r2SCAN predicts that the (100) surface of Ruddlesden-Popper Sr3Fe2O6 (I4/mmm) has a surface energy of 0.96 J/m².
r2SCAN predicts that the (010) facet of BaIn4Te7 (Pmn21) has a surface energy of 0.35 J/m².
r2SCAN predicts that the (110) surface of NiRh3 (I4/mmm) has a surface energy of 2.47 J/m².
r2SCAN+rVV10 gives the (0001) facet of SbSiSe3 (R-3) a surface energy of 0.14 J/m².
r2SCAN predicts that the (100) facet of LaCuNb2O7 (P4/mmm) has a surface energy of 0.80 J/m².
r2SCAN predicts that the (010) surface of Sr2CaP4 (Fdd2) has a surface energy of 0.58 J/m².
r2SCAN gives the (100) surface of CaLa2Se4 (I-42d) (another cut) (remark: may be polar) a surface energy of 0.90 J/m².
r2SCAN gives the (001) surface of TiNb2C2 (C2/m) a surface energy of 2.86 J/m².
r2SCAN gives the (311) facet of La2AgAuCd (Cmmm) a surface energy of 0.84 J/m².
r2SCAN gives the (001) facet of Li2BiSe3 (P-1) a surface energy of 0.29 J/m².
r2SCAN+rVV10 gives the (10-1) surface of CNS2F5 (P-1) a surface energy of 0.10 J/m².
r2SCAN+rVV10 gives the (001) facet of ordered Sr0.5Ca0.5CO3 (Pmc21) (remark: may be polar) a surface energy of 1.05 J/m².
r2SCAN gives the (201) facet of Li2B12H12 (Fm-3) (remark: perhaps lowered by a distortion) a surface energy of 0.06 J/m².
r2SCAN predicts that the (11-1) facet of CASN (Cc) (remark: may be polar) has a surface energy of 2.21 J/m².
r2SCAN+rVV10 gives the (111) facet of Li2CuSb (F-43m) a surface energy of 0.71 J/m².
r2SCAN gives the (11-2) facet of Li2AgF5 (C2/m) (remark: may be polar) a surface energy of 0.26 J/m².
r2SCAN gives the (021) surface of La3AlS6 (Cmc21) a surface energy of 0.61 J/m².
r2SCAN predicts that the (212) facet of CoAlSi (Pnma) (spin polarisation off) has a surface energy of 1.67 J/m².
r2SCAN predicts that the (10-1) surface of Fe6Ga (C2/m) has a surface energy of 2.52 J/m².
r2SCAN+rVV10 predicts that the (103) facet of chalcopyrite cadmium germanium arsenide has a surface energy of 0.75 J/m².
r2SCAN predicts that the (10-12) surface of Ti10Al3Sb3 (P-62m) has a surface energy of 1.68 J/m².
r2SCAN predicts that the (11-20) facet of TaAg2 (P6/mmm) has a surface energy of 1.75 J/m².
r2SCAN gives the (0001) facet of MnCo3Ge2 (P-3m1) a surface energy of 1.22 J/m².
r2SCAN+rVV10 predicts that the (110) facet of Hg3BeTe4 (I-42m) has a surface energy of 0.32 J/m².